Computed values

ordered HgS0.2Se0.6Te0.2 [Imm2, no. 44]; DFT (r2SCAN); mean atomic volume: 30.0 Å3/atom
PtSSe [P-1, no. 2], ordered, space group P-1, 62% unlike pairs; r2SCAN+rVV10; D(E) averaged from about 0.4 eV below to about 0.4 eV above E_F: 0.150 states/eV per atom